Q: What does r2SCAN+D4+SOC give for Bi4S4Br2ICl (space group Fmm2) (remark: doubtful: the cell and its end members may not have kept one structure)?
A: The formation energy referenced to the Pmm2 phases of Bi2S2BrI and Bi2S2BrCl is 4.998 meV/atom.